DFT results

With DFT-r2SCAN, we obtain for RuSi (C2/m) a first-neighbor distance r(Ru–Si) of 2.43 Å. Calculations on Pr<sub>2</sub>NF<sub>3</sub> (C2/m) with DFT-r2SCAN yield a first-neighbor distance r(Pr–N) of 2.35 Å and a first-neighbor distance r(Pr–F) of 2.41 Å. Calculations on SrNiF<sub>6</sub> (R-3) with r²SCAN+U yield a first-neighbor distance r(Ni–F) of 1.77 Å and a first-neighbor distance r(Sr–F) of 2.48 Å. Calculations on SrLaScO<sub>4</sub> (Cmc2<sub>1</sub>) with DFT-r2SCAN yield a first-neighbor distance r(Sc–O) of 2.05 Å, a first-neighbor distance r(La–O) of 2.32 Å and a first-neighbor distance r(Sr–O) of 2.38 Å. Calculations on HfCo<sub>2</sub>Cu (P4/mmm) with DFT-r2SCAN yield a first-neighbor distance r(Co–Cu) of 2.59 Å and a first-neighbor distance r(Hf–Co) of 2.59 Å. With DFT-r2SCAN, we obtain for MgHf (P4/nmm) a shortest Hf–Hf distance of 3.04 Å and a shortest Mg–Mg distance of 3.06 Å. Calculations on CaEu2V2O8 (R-3m) with DFT-r2SCAN yield a first-neighbor distance r(V–O) of 1.68 Å, a first-neighbor distance r(Eu–O) of 2.31 Å and a first-neighbor distance r(Ca–O) of 2.51 Å. Calculations on Hf<sub>5</sub>N<sub>4</sub> (R-3m) with DFT-r2SCAN yield a first-neighbor distance r(Hf–N) of 2.21 Å. Calculations on Sc<sub>12</sub>Co<sub>5</sub>In (Immm) with DFT-r2SCAN yield a shortest Co–Co distance of 2.15 Å, a first-neighbor distance r(Sc–Co) of 2.50 Å and a first-neighbor distance r(Sc–In) of 3.10 Å. With r²SCAN+rVV10, we obtain for C<sub>6</sub>H<sub>12</sub>N<sub>2</sub>O<sub>8</sub> (P2<sub>1</sub>/c) a first-neighbor distance r(H–N) of 1.03 Å, a first-neighbor distance r(C–H) of 1.09 Å, a first-neighbor distance r(H–O) of 1.09 Å and a first-neighbor distance r(C–O) of 1.23 Å. With DFT-r2SCAN, we obtain for Rb<sub>2</sub>ZnPu<sub>3</sub>O<sub>12</sub> (R-3m) a first-neighbor distance r(Pu–O) of 1.85 Å, a first-neighbor distance r(Zn–O) of 2.06 Å and a first-neighbor distance r(Rb–O) of 3.23 Å. With r²SCAN+rVV10, we obtain for C<sub>3</sub>H<sub>10</sub>I<sub>3</sub>NO<sub>3</sub>Pb (C2) a first-neighbor distance r(H–O) of 0.97 Å, a first-neighbor distance r(N–H) of 1.03 Å, a first-neighbor distance r(H–C) of 1.09 Å, a first-neighbor distance r(C–O) of 1.22 Å, a first-neighbor distance r(H–I) of 2.58 Å and a first-neighbor distance r(Pb–I) of 3.21 Å. Calculations on C18H20O4 (P-1) with r²SCAN+rVV10 yield a first-neighbor distance r(C–H) of 1.08 Å, a shortest C–C distance of 1.39 Å and a first-neighbor distance r(C–O) of 1.40 Å. Calculations on Zn2Pd3O8 (C2/m) with DFT-r2SCAN yield a first-neighbor distance r(Zn–O) of 1.94 Å and a first-neighbor distance r(Pd–O) of 1.97 Å. Calculations on MgGaAlGe (Pm) with DFT-r2SCAN yield a first-neighbor distance r(Mg–Ge) of 2.75 Å and a first-neighbor distance r(Ga–Al) of 2.76 Å. With r²SCAN+rVV10, we obtain for KTlTaCl<sub>6</sub> (P-31c) a first-neighbor distance r(Ta–Cl) of 2.41 Å, a first-neighbor distance r(K–Cl) of 3.11 Å and a first-neighbor distance r(Tl–Cl) of 3.16 Å.